1. Ir [Fm-3m], under a constant hydrostatic tension of 2 GPa, in tension along [100], other stresses relaxed, stress and strain counted from the hydrostatic state: r2SCAN (remark: past the first instability in r2SCAN) smallest iridium–iridium separation at maximum stress between atoms that were neighbours at zero strain 2.6 Å, d_max(Ir–Ir) at peak stress over the neighbour pairs of the undeformed lattice 2.99 Å
2. surface step CH2CHCH(CH2)O* + O* → CH2CH(O)CHCH* + OH* on the (110) face of molybdenum: rev-vdW-DF2 (remark: this method missed its lab check) barrier height from the separately adsorbed reactants 1.23 eV
3. an adlayer of acac on Ru(10-11), 1.59 nm² cell, acac: acetylacetonate: RPBE//rev-vdW-DF2 (remark: not checked against measurements; a forced packing, past saturation) average formation energy ΔE_form per adsorbed species at 4.4 adsorbates/nm², with gaseous CH4, H2O and H2 as references 7.45 eV
4. the reaction CO2* → CO* + O* on N-terminated ε-TaN(10-11): harmonic transition-state theory on RPBE//rev-vdW-DF2 log10 k_fwd (s⁻¹) at 200 °C 12.0, log10 k_fwd (s⁻¹) at 300 °C 12.2, log10 k_fwd (s⁻¹) at 400 °C 12.4, log₁₀(k_−1/s⁻¹), reverse step, per site with θ = 1 for each reacting adsorbate, T = 300 °C 4.3, log10 of the reactive sticking probability at 300 °C 0.0
5. In-Ga-Zn oxide (amorphous, 2:2:1 metal atomic ratio), O atom (bonded to 1 In, 1 Ga and 2 Zn; 3.61 Å from the defect) at interstitial H (charge +1; as a hydroxyl; nearest metals Ga at 2.4 Å, In at 2.5 Å, Ga at 2.5 Å, Zn at 2.6 Å and Ga at 2.9 Å): r2SCAN (remark: such values missed their lab check; a learned potential made the glass) C_Q(¹⁷O) -1.57 MHz, EFG asymmetry parameter η 0.68
6. m-HfO2(001) between two TaN(001) contacts, O atom (bonded to 2 Hf at 1.91 to 1.94 Å with an angle of 134°; 3.2 Å into the monoclinic HfO2(001) from the electrode's outer plane) in a stack: LAK ΔSCF on r2SCAN geometries (remark: atoms' shifts narrowly missed their lab check; one small model of the interface; the stack has a lower, rebuilt form; the oxide's binding energies are probably too high) XPS binding energy of O 1s with respect to the Fermi level, calibrated to a single experimental line 530.98 eV
7. α-quartz SiO2 [P3221], Cu on Si's site, in its lowest form at each charge: DD-r2SCAN (remark: not checked against measurements) relaxation volume ΔV_rel of the -1 charge state, Fermi energy at the valence band edge 8.2 Å^3, ΔV_rel (q = -1, E_F = E_C) -12.5 Å^3
8. single Zn atom on S-deficient freestanding monolayer 1H-MoS2, two neighbouring S atoms removed from the top surface, at the first-order saddle point of the penetration path: r2SCAN+rVV10 Δz from the sheet mid-plane (positive upward) -0.81 Å, Bader charge of Zn 0.37 e, atomic moment of zinc by Hirshfeld analysis 0.00 μ_B, total magnetic moment 0 μ_B, nearest-neighbor Zn–S distance 2.12 Å, nearest-neighbor Zn–Mo distance 2.40 Å
9. wurtzite ZnS, stress-free, single domain: r2SCAN+rVV10 clamped-ion piezoelectric coefficient e33 -0.73 C m⁻², ionic contribution to the piezoelectric coefficient e33 0.94 C m⁻², elastic constant C33 without internal-strain relaxation 187 GPa
10. Zr adatom on the Si-terminated (010) surface of CrB-type ZrSi, most stable termination, unreconstructed: r2SCAN (remark: not checked against measurements; uses lower magnetic states in which it wasn't relaxed) effective attempt frequency ν* (Vineyard) for migration across [001] 0.13 THz, imaginary frequency at the top of the migration barrier across [001], given as a positive number 0.7 THz
11. amorphous In2O3, In atom (bonded to 4 O and 1 H; to 5 O without the defect; 1.60 Å from the defect) at an O vacancy holding one H (charge +1; as H on metal; the missing O was bonded to 3 In; nearest metals In at 1.6 Å, In at 2.2 Å, In at 2.4 Å, In at 3.1 Å and In at 3.8 Å): r2SCAN (remark: not checked against measurements; a learned potential made the glass; includes a lasting rearrangement of the glass; without the cell's charged background, about 0.2 eV higher per unit of positive charge; with the core hole its sign may differ) initial-state In 1s core-level shift (CLS) from the mean In binding energy in the defect-free film 0.26 eV, initial-state chemical shift of the In 1s XPS binding energy from the same atom's defect-free value 0.41 eV
12. gaseous WHF2⁺, triplet, cation of: difluorohydridotungsten: B2GP-PLYP-D3(BJ)//ωB97X-D3(BJ) (remark: the singlet is spin-contaminated, so the true gap is probably about twice this) ΔE_elec(singlet − triplet) 0.36 eV
13. amorphous Al2O3 with 7.2 F/nm², reaction Al* + 3 F* + 3 CH4(g) → Al vacancy + Al(CH3)3(g) + 3 HF(g) at a top Al atom (originally bonded to 2 O and 2 F), surface unit cell of 1.11 nm²: ωB97M-V//r2SCAN+rVV10 (remark: r2SCAN+rVV10 missed its lab check on which materials etch; one patch of a glass that a learned potential made; the surface is metastable, as it has a lower form) energy of the overall reaction per atom removed 8.94 eV
14. titanium boride (Ti3B4) [No. 71], r2SCAN-relaxed structure, a < b < c: r2SCAN (ρ₀λ)_a, constant mean free path 8.60 ×10⁻¹⁶ Ω m², product of bulk resistivity and electron mean free path for current along b, with constant mean free path 19.5 ×10⁻¹⁶ Ω m², c-axis ρ₀λ figure of merit in the constant-mean-free-path approximation 21.4 ×10⁻¹⁶ Ω m², ρλ (constant λ, from direction-averaged σ) 14.0 ×10⁻¹⁶ Ω m²
15. InGaZnO4 (IGZO) [No. 10], Ga_Zn–V_Zn complex, Ga and Zn ordered in rows, charge 0, spin 1/2, about Cs symmetry, nucleus: Ga with 5 O at 1.88 to 2.05 Å, part of the defect, 4.85 Å from the atom with the most spin: HSE06 (remark: this charge is never the stable one; the isotropic part lacks core polarization) gallium-69 contact hyperfine constant -1.97 MHz, axial hyperfine coupling constant b of ⁶⁹Ga (with A∥ = a + 2b) 0.18 MHz
16. alpha-calcium fluoride, V_Ca, lowest formation energy configuration for each q: DD-r2SCAN (remark: not checked against measurements) relaxation volume ΔV_rel of the -2 charge state, Fermi energy at the valence band edge 17.4 Å^3, ΔV_rel (q = -2, E_F = E_C) -5.3 Å^3, gradient of formation energy against tensile biaxial strain, (001) plane, charge -2, p-type limit (E_F at VBM) -147 meV/%, ∂E_form/∂ε for [110] uniaxial loading with free lateral relaxation, tensile strain positive, charge -2, Fermi energy at the VBM -41 meV/%
17. H3PO4-induced splitting of the Si–N bond in a water-solvated silicon nitride cluster (Si(NH2)F2-NHSiH3), 1 M etchant, 3 more waters treated explicitly, associative channel, distinct from the lowest-lying path found: r2SCAN-D4/SMD//B3LYP-D4 (remark: this method missed its lab check; the vibrations don't confirm a saddle; ωB97M-V's Si-N barriers are far below those from measured etch rates) largest free energy barrier at 25 °C measured from the reactants or any preceding minimum 39.3 kJ/mol
18. (311) twin boundary in rutile TiO2: r2SCAN (remark: not checked against measurements; may depend on the cell's size; the cut leaves faces that lie above the crystal's plain ones) work of separation (W_sep) 1.91 J/m^2
19. MFM capacitor at 0 V (ferroelectric: tetragonal P4mm KNbO3 (001), both electrodes: Rh (001)), 17 cation planes thick, ending in NbO2, fcc Rh strained to fit the film, abrupt single-domain model: HSE06 band edges on the r2SCAN+rVV10 line-up (remark: this method missed its lab check; sensitive to the k-mesh; carriers spilled into the film in r2SCAN+rVV10, so barriers and fields reflect a pinned band edge, not the interface) φ_Bn at the interface where P points from the electrode into the film 0.38 eV, electron injection barrier at the electrode to which the polarization points -0.28 eV, p-type SBH (polarization away from the interface) 2.53 eV, p-type SBH (polarization into the interface) 3.19 eV
20. SiO2/Si(110) (model 2), Si atom (bonded to 3 Si at 2.36 to 2.42 Å; 0.0 Å from the defect's centre; 0.9 Å into the Si from the interface) at a Si dangling bond (backed by three Si, a centre of the Pb family) (charge -1; 0.9 Å into the Si from the interface) in a stack: r2SCAN ΔSCF on HSE06 geometries (remark: atoms' shifts narrowly missed their lab check; one small model of the interface; the frozen core made Si's shifts 12% too large in test molecules) Si 2p CLS vs. the same atom with the defect absent -1.54 eV
21. hydrogenated amorphous silicon, with 10% H (modelled as H12Si108), reaction Si-Si + HF → Si-F + H-Si of one molecule with one Si-Si bond, at one 2.45 Å bond picked for a low transition state, with the attacked Si bonded to 4 Si, and the leaving Si to 4 Si at angles of 102°, 114° and 118° to the bond: r2SCAN+rVV10 (remark: this method missed its lab check on reaction energies; a learned potential made the glass; some cells of the glass have a lower form) E(product) − E(empty glass) − E(free molecule) -0.82 eV
22. α-AlF3 [R-3c], interstitial C: r2SCAN with HSE06 band edges (remark: a lower state may be missing; an unsure finite-size correction; the host's gap may be too narrow) charge-state transition level (1+/2+) referenced to the VBM 3.91 eV, charge-state transition level (1+/2+) under the CBM 6.61 eV
23. bcc W Σ3 (111)[1-10] symmetric tilt GB with P at the boundary, 1.44 solute atoms/nm²: PBEsol (remark: the same calculation in r2SCAN missed its lab check) E_seg at the most stable site (reference: most stable site in bulk W, negative = bound) -2.50 eV
24. β-Si3N4 (0001) surface with NH2 and NH densities of 6.0 and 6.0 nm⁻², respectively, reaction N-BCl2* + NH3 + NH3 → N-BCl(NH2)* + NH3·HCl (co-reactant's ligand exchange; following N-H* + BCl3 → N-BCl2* + HCl; the grafted B is bonded to one NH of the surface), surface cell area 1.50 nm²: transition-state theory on ωB97M-V//r2SCAN+rVV10 (remark: r2SCAN+rVV10 missed its lab check on barriers; the products lie above the transition state) log10 k (s⁻¹) for barrier crossing from the adsorbed state, 100 °C 6.5, log10 k (s⁻¹) for barrier crossing from the adsorbed state, 200 °C 7.8, log10 k (s⁻¹) for barrier crossing from the adsorbed state, 300 °C 8.7, log10 k (s⁻¹) for barrier crossing from the adsorbed state, 400 °C 9.3